Computed values

Calculations on Ba3As (11-20) (R-3m, no. 166) (4.6 Å film) with DFT (r2SCAN) yield a mean distance to the nearest neighbour of 3.485 Å, a distance between the film's outermost nuclei of 2.511 Å and a shortest distance between two atoms of 3.047 Å.

Calculations on a B-for-Zn substitution (site 2 of 4) in mercury zinc telluride Hg$_{3}$Zn$_{4}$Te$_{7}$ (P1) (1 out of 8) with DFT (PBEsol) yield a calculated gap between filled and empty levels of 0.000 eV.